Simulation summary

Compound & Space group & System & Method & Remark & Result \\
\hline
SrNbO2 & R-3 & - & r²SCAN & - & heat of formation -2.41 eV atom⁻¹ \\
Mg3Co9Si16O39(CN)F9 & P1 & - & r²SCAN+U+rVV10 & - & calculated density 3.37 g/cm³; E$_{hull}$ (compound itself excluded from the hull) 43 meV atom⁻¹ \\
yttrium cyanamide & R$\bar{3}$c, #167 & - & r²SCAN & - & rigidity modulus 22 GPa; modulus of elasticity in tension 61 GPa \\
VAsO$_{4}$F & P2$_{1}$2$_{1}$2$_{1}$, #19 & - & r²SCAN+U+rVV10 & - & heat of formation -1.94 eV atom⁻¹ \\
cadmium nickel oxide (Cd$_{2}$NiO$_{3}$) & P$\bar{3}$m1, #164 & - & r²SCAN+U & - & mean atomic volume 11.7 Å³ per atom \\
lithium niobium oxide (Li$_{2}$Nb$_{3}$O$_{3}$) & C2/m, #12 & - & r²SCAN & - & mean atomic volume 11.9 Å³ per atom \\
intermetallic ThMn$_{3}$Al$_{2}$ & P6/mmm, #191 & - & r²SCAN & - & maximum atomic magnetic moment μ$_{max}$ 3.57 μ_B; J$_{s}$ 0.00 T; spin polarization ratio at the Fermi energy (absolute value) 0.00 %; magnetic energy difference ΔE = E$_{other}$ − E$_{FM}$ (lowest-energy other order) -100 meV per magnetic atom \\
CoRu3 & P-3m1 & - & r²SCAN & the magnetic order is undecided & magnetization M 0.45 μ_B/atom \\
Co3B7O13Br & Cc & - & HSE06 & - & calculated minimum vertical gap between the valence and conduction bands 4.64 eV \\
titanium nitride (Ti$_{3}$N$_{2}$) & R$\bar{3}$c, #167 & - & r²SCAN & - & bulk modulus B 241 GPa \\
Ga$_{2}$C$_{2}$ON$_{4}$ & P1, #1 & - & r²SCAN+rVV10 & - & mean atomic volume 14.2 Å³ per atom \\
actinium arsenide (AcAs) & Pm$\bar{3}$m, #221 & - & r²SCAN+rVV10 & - & magnetization M 0.00 μ_B/atom \\
Sn2IrO6 & P42/mnm & - & r²SCAN+rVV10 & - & calculated band gap 0.34 eV \\
(100)-oriented intermetallic NiPt surface & Pmma, #51 & - & r²SCAN & - & E$_{surf}$ 1.76 J/m^2 \\
iron gallium telluride (FeGa$_{2}$Te$_{4}$) & I$\bar{4}$, #82 & - & r²SCAN+rVV10 & - & calculated density 5.56 g/cm³; atomization energy per atom 3.27 eV atom⁻¹ \\
GeIr2O5 & Pm & - & r²SCAN & the magnetic order is undecided & maximum atomic magnetic moment μ$_{max}$ 0.26 μ_B; J$_{s}$ 0.01 T; spin polarization ratio at the Fermi energy (absolute value) 1 %; magnetic energy difference ΔE = E$_{other}$ − E$_{FM}$ (lowest-energy other order) -4 meV per magnetic atom \\
nickel palladium antimonide (Ni$_{3}$PdSb$_{3}$) & R$\bar{3}$m, #166 & - & r²SCAN+rVV10 & the magnetic order is undecided & magnetization M 0.04 μ_B/atom \\
(210)-oriented ordered Mg$_{0.5}$Zn$_{0.5}$Se surface & Pna2$_{1}$, #33 & - & r²SCAN & - & E$_{surf}$ 0.43 J/m^2 \\
LiMo2O4 & Cc & - & r²SCAN+U & - & magnetization M 0.00 μ_B/atom \\
intermetallic Na$_{2}$TcPb & F$\bar{4}$3m, #216 & - & r²SCAN & - & maximum atomic magnetic moment μ$_{max}$ 3.17 μ_B; J$_{s}$ 0.00 T; spin polarization ratio at the Fermi energy (absolute value) 0.00 %; magnetic energy difference ΔE = E$_{other}$ − E$_{FM}$ (lowest-energy other order) -59 meV per magnetic atom \\
bismuth cobalt gallium oxide (Bi$_{2}$Co$_{2}$Ga$_{2}$O$_{9}$) & Pbam, #55 & without spin polarization & r²SCAN+U+rVV10 & - & heat of formation -1.59 eV atom⁻¹ \\
strontium diiodide & Pbca, #61 & - & r²SCAN+rVV10 & - & bulk modulus B 21 GPa \\
K2NaCr3H12 & C2/c & - & r²SCAN & - & bulk modulus B 30 GPa \\
yttrium copper germanide (YCu$_{3}$Ge$_{2}$) & Cmcm, #63 & - & r²SCAN & - & calculated density 7.41 g/cm³; E$_{hull}$ (compound itself excluded from the hull) 38 meV atom⁻¹; atomization energy per atom 4.35 eV atom⁻¹; Fermi-level density of states 0.29 per eV per atom \\